When individual Al atom on a free-standing 1H-WSe₂ monolayer in which O occupies one Se site of the upper Se plane (initial adsorption site, atom arriving from below) is calculated with r2SCAN+rVV10 (remark: the spin state depends on the k-mesh), the Al magnetic moment (Hirshfeld) is 0.00 μB and the total magnetic moment is 1 μB.
When Al (single atom) / free-standing pristine 1L 1T-HfS₂ (at the first-order saddle point of the penetration path) is calculated with r2SCAN+rVV10 (remark: the spin state depends on the k-mesh), the Al magnetic moment (Hirshfeld) is 0.01 μB and the total magnetic moment is 1 μB.
When one Al atom on free-standing pristine monolayer 1H-MoS2, at 6% biaxial tension (where it lands) is calculated with r2SCAN+rVV10 (remark: the spin state depends on the k-mesh), the Al magnetic moment (Hirshfeld) is 0.01 μB and the total magnetic moment is 1 μB.